Calculated properties

We ran r²SCAN on KSbSe2 in R-3m (remark: without LO-TO splitting) and found that its ω_max(Γ) is 183 cm⁻¹.